Computed values

DFT-PBE run on Ba2CuO2Te (space group P4/mmm), Bi substituting for Cu, 1 in 4 finished: near-Fermi-level density of states (DOS, window half-width ≈ 0.4 eV) = 0.133 states/eV per atom
DFT-PBEsol run on AgAl (space group P2/m), Au substituting for Ag (next to 10 Ag and 2 Al), 1 in 16 (remark: doubtful) finished: near-Fermi-level density of states (DOS, window half-width ≈ 0.4 eV) = 0.291 states/eV per atom
DFT-PBE run on Ti2CdPb (space group Pmmm) finished: near-Fermi-level density of states (DOS, window half-width ≈ 0.4 eV) = 0.921 states/eV per atom
vdW-DF-cx run on Cd11Ba (space group I41/amd) (remark: doubtful: the average over energy may be far from the value at the Fermi level itself, and can even change the other way) finished: near-Fermi-level density of states (DOS, window half-width ≈ 0.4 eV) = 0.279 states/eV per atom
SCAN run on Ni3CoSi8 (space group Pmmm), neutral C interstitial, 24 atoms per supercell finished: near-Fermi-level density of states (DOS, window half-width ≈ 0.4 eV) = 0.208 states/eV per atom
DFT-PBEsol run on Pt4SiGe3 (space group Pm), Ag substituting for Pt (site 3 of 4), 12.5% Ag finished: near-Fermi-level density of states (DOS, window half-width ≈ 0.4 eV) = 0.291 states/eV per atom
DFT (LDA) run on Zr2Cu (space group I4/mmm), Cu-site Au, substitution level 1/9 finished: near-Fermi-level density of states (DOS, window half-width ≈ 0.4 eV) = 0.712 states/eV per atom
DFT-PBE run on ReTiSi (space group P-62m), neutral Ti vacancy defect, 27 atoms per supercell finished: near-Fermi-level density of states (DOS, window half-width ≈ 0.4 eV) = 0.519 states/eV per atom
AM05 run on 3R-CaSi2 (space group R-3m) finished: near-Fermi-level density of states (DOS, window half-width ≈ 0.4 eV) = 0.297 states/eV per atom
DFT-PBEsol run on Ag3Co3Fe2 (space group P4mm), Fe-site Ni (4-fold site), dopant: Ni, 25% finished: near-Fermi-level density of states (DOS, window half-width ≈ 0.4 eV) = 0.862 states/eV per atom, DOS spin polarization near EF = -60.45 %, total spin moment ms of the cell = 18.51 Bohr magnetons, largest atomic spin magnetic moment = 2.867 Bohr magnetons
DFT-PBE run on NbSiC2 (space group P63mc) finished: near-Fermi-level density of states (DOS, window half-width ≈ 0.4 eV) = 0.410 states/eV per atom
DFT-r2SCAN run on Pd3B (space group Pnma) finished: near-Fermi-level density of states (DOS, window half-width ≈ 0.4 eV) = 0.371 states/eV per atom
revTPSS run on Al2RhRu (space group P4/mmm) finished: near-Fermi-level density of states (DOS, window half-width ≈ 0.4 eV) = 0.397 states/eV per atom
PBE+D3 run on LiAuSn (space group P63/mmc), Cd substituting for Au, 25% Cd finished: near-Fermi-level density of states (DOS, window half-width ≈ 0.4 eV) = 0.299 states/eV per atom
DFT (LDA) run on B32 ZnLi, Zn-site Ga, substitution level 1/16 finished: near-Fermi-level density of states (DOS, window half-width ≈ 0.4 eV) = 0.284 states/eV per atom
DFT-r2SCAN run on TiMo3CN3 (space group P3m1), neutral Mo vacancy (site 2 of 3), 32-atom cell finished: near-Fermi-level density of states (DOS, window half-width ≈ 0.4 eV) = 0.425 states/eV per atom